Simulation summary

* NbCo₂Pb (space group Fm3̄m), lattice fixed to that of NbCo₂Sn: r2SCAN average nearest-neighbor distance 2.668 angstrom, avg. NN distance at the Pb site (8 neighbors) 2.668 angstrom
* FeRhPt₄ (space group Amm2), lattice fixed to that of FeRhNi₄: r2SCAN average nearest-neighbor distance 2.499 angstrom, avg. NN distance at the Pt site (12 neighbors) 2.529 angstrom